{"compound": "tantalum", "space_group": "#136", "system": "Ir on a lattice site, energetically preferred site among the inequivalent ones", "method": "r²SCAN", "Bader charge of Ir [e]": -2.23, "magnetic moment of Ir [μB]": 0, "relaxation volume [Å³]": -5.6, "shortest Ir-Ta distance [Å]": 2.65}
{"compound": "H diffusion in Rh toward the stepped (211) surface", "system": "least strongly bound atom of the H adlayer (9.9 nm⁻², 7 per cell), from its lowest-energy site within 2.15 Å below the surface to its lowest-energy adsorption site, other adatoms remaining on the surface", "method": "RPBE on rescaled rev-vdW-DF2 geometries", "remark": "not checked against measurements; the saddle leads to a state with another adatom moved", "overall barrier (without zero-point energy) [eV]": 0.15}
{"compound": "bare Al(111)", "system": "ordered monolayer of the alkyne C14H26 (R-C≡CH → RCC* + ½ H2, R = dodecyl), 4.84 molecules per nm², 1 per cell", "method": "rev-vdW-DF2", "remark": "not checked against measurements; a thicker slab binds a little more weakly", "reaction energy per molecule (from the uncoated surface and the gas, negative if favourable) [eV]": -1.41, "reaction energy per area (from the uncoated surface and the gas, negative if favourable) [eV/nm²]": -6.8}
{"compound": "aluminum nitride", "system": "Pt at the Al position, overall spin moment 1 μB when the defect charge is +2, 2 μB when it is +1", "method": "r²SCAN", "remark": "such values missed their lab check", "emission width at 0 K (electron capture at charge +2) [eV]": 0.48}
{"compound": "a single Cl adatom on Os(0001)", "method": "transition-state theory on r²SCAN+rVV10", "remark": "this method missed its lab check on barriers", "rate per path of hopping in the easiest direction (25 °C) [s⁻¹]": 1.5e+09, "rate per path of hopping in the easiest direction (100 °C) [s⁻¹]": 7.2e+09, "rate per path of hopping in the easiest direction (250 °C) [s⁻¹]": 4.3e+10, "rate per path of hopping in the easiest direction (400 °C) [s⁻¹]": 1.2e+11}
{"compound": "amorphous multicomponent oxide with In, Ga and Zn cations in a mole ratio of 1:1:4", "system": "Zn atom (bonded to 3 O; to 4 O without the defect; 1.76 Å from the defect) at an O vacancy holding one H (charge -1; as H on metal; the missing O was bonded to 1 In and 2 Zn; nearest metals Zn at 1.6 Å, Zn at 1.8 Å, In at 1.8 Å, Zn at 2.8 Å and In at 2.9 Å)", "method": "HSE06 on r²SCAN geometries", "remark": "such values missed their lab check; a learned potential made the glass; metals trap two of the electrons, and in HSE06 such forms are almost never as stable as charge +1", "quadrupole coupling C_Q of ⁶⁷Zn [MHz]": 18.3}
{"compound": "argutite (germanium dioxide)", "system": "N at the O position, -1 charge state, C_2v configuration", "method": "PBEsol at r²SCAN's lattice", "mean distance from N to 3 Ge neighbours (for the defect's N) [Å]": 1.817}
{"compound": "polar orthorhombic (Pca21) HfO2 with Gd on 6.25% of the cation sites and compensating vacancies on 1.56% of the O sites", "system": "clamped to the polar phase's (111) plane at +2% biaxial strain, in its own lowest orientation, one quasi-random Hf30Gd2O63 cell", "method": "HSE06 on r²SCAN+rVV10 geometries", "remark": "not checked against measurements; 4f levels left out", "calculated band gap (counting any defect levels) [eV]": 5.00}